DFT results

When a β′-TaRu(110)/monoclinic HgCdO2(100) stack is calculated with r2SCAN+rVV10 (remark: this method failed a lab check: work of separation), the work of separation W_sep is 3.59 J m⁻².
When a monoclinic Pt5Se4(001)/orthorhombic LaInO3(100) stack is calculated with r2SCAN+rVV10, the shortest interatomic distance across the interface is 2.11 Å and the dipole potential step across the interface is 0.87 eV.